* rhombohedral ThTc2O6 (R32): r²SCAN magnetization M 0.00 Bohr magnetons per atom
* ReO2 (P21/c), no spin: r²SCAN ΔHf -1.55 eV per atom [experimental value: ReO2 (phase not stated): formation enthalpy = -425 kJ/mol]
* KMg(CO3)(HCO3) (P1): PBE0 computed band gap 6.72 eV
* trigonal RhTeI (P3m1): evGW0 from r2SCAN minimum direct band gap (evGW0) 1.39 eV
* zinc-blende SrO (F-43m): r²SCAN magnetization M 0.00 Bohr magnetons per atom
* cubic K3TeF (Pm-3m): r2SCAN+rVV10 volume per atom 28.3 Å^3/atom
* Mg6Ni16Si7 (Fm-3m): r²SCAN magnetization M 0.00 Bohr magnetons per atom
* cubic Li2HgSn (F-43m): r2SCAN+rVV10 computed band gap 0.00 eV
* rhombohedral RhSn4 (R-3m): GGA-PBE ΔHf -0.18 eV per atom
* Na3VOS3 (Cmc21): GGA-PBE magnetization M 0.00 Bohr magnetons per atom
* tetragonal CuNiF4 (I41md): r2SCAN+U crystallographic density Dx 4.94 g/cm^3, energy relative to competing phases 18 meV atom⁻¹
* tetragonal Mn4FePt5 (P4/mmm): r²SCAN maximum local magnetic moment 4.04 μB, saturation magnetisation μ_0M_s 0.00 T, Fermi-level spin polarization magnitude 0.0 %, E(lowest non-FM order) − E(FM) -172 meV per magnetic atom
* tetragonal CsNaSnAs2 (I-4m2): HSE06 computed Eg^dir 0.43 eV
* rhombohedral YbBi2Te4 (R-3m): r2SCAN+rVV10 magnetization M 0.00 Bohr magnetons per atom
* hexagonal LiBeSb (P63mc): r2SCANh magnetization M 0.00 Bohr magnetons per atom
* monoclinic NaHfI5 (C2/m): r²SCAN ΔHf -1.17 eV per atom